{"formula": "KRbSn2O3", "sg": "R-3m", "case": "+1.6% equibiaxial strain in (0001), other strain components zero", "xc": "HSE06@PBE", "theoretical energy band gap [eV]": 1.65}
{"formula": "arsenic selenide", "case": "2D sheet, lattice fixed to that of Sb2Se3", "xc": "PBE", "theoretical energy band gap [eV]": 0.32}
{"formula": "In2SbBr", "case": "sheet", "xc": "PBEsol", "theoretical energy band gap [eV]": 1.09}
{"formula": "Hf3Co3GeSi2", "sg": "P-62m", "xc": "WC", "theoretical energy band gap [eV]": 0.00}